DFT results

Compound  Space group  Functional  Result
Y10Si3Se7  C2/m  r²SCAN  average QTAIM charge of Y 1.74 e; average QTAIM charge of Si -2.18 e; average QTAIM charge of Se -1.55 e
FrTlH  R-3m  r2SCAN+rVV10  average QTAIM charge of Fr 0.72 e; average QTAIM charge of Tl -0.18 e; average QTAIM charge of H -0.54 e
Rb3CaV2F9  P-3m1  r2SCAN+U  average QTAIM charge of Rb 0.90 e; average QTAIM charge of Ca 1.66 e; average QTAIM charge of V 1.62 e; average QTAIM charge of F -0.84 e
Ba2SrPt7B2  R-3m  r²SCAN  average QTAIM charge of Ba 1.23 e; average QTAIM charge of Sr 1.42 e; average QTAIM charge of Pt -0.65 e; average QTAIM charge of B 0.33 e
RaPb2Se3  Immm  r2SCAN+rVV10  average QTAIM charge of Ra 1.45 e; average QTAIM charge of Pb 0.94 e; average QTAIM charge of Se -1.11 e
Na2FeTeO6  R3  r2SCAN+U  average QTAIM charge of Na 0.89 e; average QTAIM charge of Fe 1.97 e; average QTAIM charge of Te 3.40 e; average QTAIM charge of O -1.19 e
FeHfF6  Immm  r2SCAN+U  average QTAIM charge of Fe 1.66 e; average QTAIM charge of Hf 2.94 e; average QTAIM charge of F -0.77 e
BaMg2Rh  Cmcm  r²SCAN  average QTAIM charge of Ba 1.05 e; average QTAIM charge of Mg 1.07 e; average QTAIM charge of Rh -3.19 e